DFT results

formula, symmetry, case, method, remark, result
polar orthorhombic HfO2, "Pca21, orthorhombic", "complex of a tantalum atom occupying a hafnium lattice site and the hydrogen interstitial (Ta_Hf–H_i), charge -1, spin 1/2, about C1 symmetry, nucleus: H with 1 Ta at 1.82 Å and 2 Hf at 2.02 to 2.44 Å, part of the defect, 1.82 Å from the atom with the most spin", DFT-HSE06, the electron may be partly the host's own, ¹H Fermi contact coupling -26.3 MHz; electron–nuclear dipolar coupling A_dip of ¹H (A∥ = A_iso + 2A_dip) 7.92 MHz; atomic spin population (Voronoi partitioning) 0.048 electrons; integrated s spin density inside the atomic PAW sphere -0.007 electrons; p-orbital spin population in the atom's PAW sphere 0.001 electrons
amorphous Si3N4 surface terminated with 4.3 NH2 and 4.3 NH per nm², -, "etch step (*N)2Si(OH)2 + H2O(g) → (*N)Si(OH)3 + *NH (H2O breaking the Si-N back bond; once the site has reacted with 1 H2O), cleavage of the 1.74 Å bond of the Si initially coordinated by O at 1.65 and 1.66 Å and N at 1.74 and 1.74 Å, cell area 1.16 nm²", RPBE//r2SCAN+rVV10, "not checked against measurements; its edge-sharing tetrahedra may be unusually reactive; one patch of a glass that a learned potential made; one site of one small amorphous model; the surface is metastable, as it has a lower form", E_rxn (product minus isolated reactants) -0.04 eV
an O vacancy in amorphous In-Hf oxide (In:Hf = 5:1), -, "Fermi level at the conduction band minimum, against ½O2", DFT-HSE06, a learned potential made the glass; not checked against measurements, standard deviation of the site-dependent formation energy for the charge state q = +2 0.52 eV
Ge, "Fd-3m, cubic", "ordered Al-for-Ge substitution (1 per 16 Ge sites), charge-neutral Ge15Al cell with F-43m symmetry, under [111] uniaxial tensile stress, remaining stresses zero", DFT-r2SCAN, -, interatomic distance for the most elongated Ge–Ge neighbor pair under 0% tensile strain 2.479 Å; interatomic distance for the most elongated Ge–Ge neighbor pair under 1% tensile strain 2.493 Å; interatomic distance for the most elongated Ge–Ge neighbor pair under 2.5% tensile strain 2.516 Å; interatomic distance for the most elongated Ge–Ge neighbor pair under 5% tensile strain 2.558 Å; interatomic distance for the most elongated Ge–Ge neighbor pair under 7.5% tensile strain 2.607 Å; interatomic distance for the most elongated Ge–Ge neighbor pair under 10% tensile strain 2.662 Å